compound, symmetry, case, functional, remark, frequency of resonant phonon scattering [THz]
rhombohedral ZnInGaO₄, "R3m, no. 160", "O vacancy, ordered structural model, O site with 1 Ga and 3 In nearest neighbors, q = +2", r²SCAN + T-matrix, "not checked against measurements; the defect's scattering is probably a little low; a weak resonance can come from the cell's size; the real, disordered material conducts heat much less well; a lower structure may have been missed; this charge state may not be the stable one", 2.3
diamond (C), -, "F(C) center, charge state +1", PBEsol (partly with r²SCAN force constants) + T-matrix, "not checked against measurements; from a small supercell, whose images affect the defect strongly", 6.6
4H-SiC, -, "Cr(Si) center, 4H structure, hexagonal Si lattice site, charge-neutral, spin moment 2 μB", PBEsol (partly with r²SCAN force constants) + T-matrix, "not checked against measurements; leaves out scattering by the defect's spin or reorientation; from a small supercell, whose images affect the defect strongly", 6.3
c-BAs, -, "Mg(B) center, charge state -1", r²SCAN + T-matrix, not checked against measurements, 3.2